Simulation summary

At the DFT-r2SCAN level, the (001) surface of B19 TiAu [Pmma] shows a r²SCAN ΔE_ads(F) of -1.99 eV.
According to DFT-r2SCAN, the (0001) surface of Pt2Hf8N7 [R-3m] (slab: large) has a r²SCAN ΔE_ads(F) of 0.26 eV.
According to DFT-r2SCAN, the Zr₇Ga₄C₅(0001) surface [P3̄m1, No. 164] (slab: large) has a r²SCAN ΔE_ads(F) of -1.34 eV.